bare rutile TiO2(110), ordered monolayer of the carboxylic acid C5H10O2 (R-COOH → RCOO* + H*, R = butyl, H* on a surface anion), 5.23 molecules per nm², 2 per cell by rev-vdW-DF2 (remark: this kind of calculation missed its lab check; sensitive to the slab's thickness; not every molecule is bonded to the surface; protons moved, so the layer isn't quite the equation's product) → height of the monolayer's topmost atom above that of the uncoated surface, excluding hydrogen atoms 6.7 Å